Computed values

At the DFT-PBEsol level, Be$_{4}$Se$_{3}$O in No. 215 shows an enthalpy of formation of -1.1 eV/atom.